Computed values

Calculations on the (10-10) face of trigonal HgBi2 (P-3m1) (15.6 Å film) with r2SCAN+D3(BJ)+SOC yield a DOS near EF (about ±0.2 eV) of 0.417 states/eV per atom.
With mBJ, we obtain for chlorine substituting for selenium (site 2 of 2) in monoclinic Pb3S2Se (Cm) (1 in 6) a calculated largest Eg near the Fermi energy of 1.116 eV and a calculated gap between the highest occupied and lowest unoccupied levels of 0.000 eV.